First-principles data

Cu6TeSe6 [R-3m]
functional: SevenNet-l3i5 (machine-learned potential)
volume: 21.6 Å³ per atom